Ni2LuB2C [I4/mmm, no. 139] by DFT-r2SCAN -> near-Fermi-level density of states (DOS, window half-width ≈ 0.4 eV) 0.367 states/eV per atom
δ-WC, Se_C center, under -3% of biaxial strain in the (0001) plane, 1 in 18 by DFT-PBE -> near-Fermi-level density of states (DOS, window half-width ≈ 0.4 eV) 0.116 states/eV per atom
Ag3AsO4 [P-43n, no. 218], Si_As center, 1 in 4 by rev-vdW-DF2 (remark: doubtful) -> near-Fermi-level density of states (DOS, window half-width ≈ 0.4 eV) 0.209 states/eV per atom
SnO [Pmmn, no. 59], Ga_Sn center, under -1.6% of biaxial strain in the (100) plane, 25% Ga by rev-vdW-DF2 -> near-Fermi-level density of states (DOS, window half-width ≈ 0.4 eV) 0.192 states/eV per atom
MoTaS4 [P-6m2, no. 187], neutral Mo_Ta center, 24-atom cell by vdW-DF-C09 -> near-Fermi-level density of states (DOS, window half-width ≈ 0.4 eV) 0.284 states/eV per atom
SnGe [P63mc, no. 186], As_Ge center, 1 in 18 by DFT-PBEsol (remark: doubtful) -> near-Fermi-level density of states (DOS, window half-width ≈ 0.4 eV) 0.148 states/eV per atom
ZrN [P63/mmc, no. 194], neutral Vac_Zr center, 36-atom cell by DFT (LDA) -> near-Fermi-level density of states (DOS, window half-width ≈ 0.4 eV) 0.284 states/eV per atom
Al2CuNi [P4/mmm, no. 123], Pt_Ni center, 12.5% Pt by DFT (LDA) -> near-Fermi-level density of states (DOS, window half-width ≈ 0.4 eV) 0.241 states/eV per atom
PtSnSe4 [P2/m, no. 10], In_Sn center, 1 in 4 by r2SCAN+D3(BJ) -> near-Fermi-level density of states (DOS, window half-width ≈ 0.4 eV) 0.249 states/eV per atom
Hf4C3N [Pm-3m], neutral N vacancy, 32-atom cell by DFT-r2SCAN -> near-Fermi-level density of states (DOS, window half-width ≈ 0.4 eV) 0.194 states/eV per atom
PbSi5Ge6 [P3m1, no. 156], Bi_Si center (site 3 of 5), 20% Bi by DFT-PBEsol -> near-Fermi-level density of states (DOS, window half-width ≈ 0.4 eV) 0.231 states/eV per atom
monoclinic BiBaO3 [C2/m, no. 12], N_O center (3-fold site), 16.7% N by revTPSS -> near-Fermi-level density of states (DOS, window half-width ≈ 0.4 eV) 0.134 states/eV per atom
AlTi2C MAX phase [P63/mmc, no. 194], Ge_Al center, 25% Ge by DFT-PBE -> near-Fermi-level density of states (DOS, window half-width ≈ 0.4 eV) 0.380 states/eV per atom
Co3In2S2 [R-3m], neutral In-on-Co antisite, 28-atom cell by DFT-r2SCAN -> near-Fermi-level density of states (DOS, window half-width ≈ 0.4 eV) 0.442 states/eV per atom
SrLi3 [Fm-3m] by DFT-PBE -> near-Fermi-level density of states (DOS, window half-width ≈ 0.4 eV) 0.753 states/eV per atom, ρ0λ averaged over transport directions 12.99 10⁻¹⁶ Ω m²
WNbSe3Te [P3m1, no. 156], Sb_Se center (site 3 of 3), under -1% of biaxial strain in the (0001) plane, 1 in 12 by rev-vdW-DF2 (remark: doubtful) -> near-Fermi-level density of states (DOS, window half-width ≈ 0.4 eV) 0.572 states/eV per atom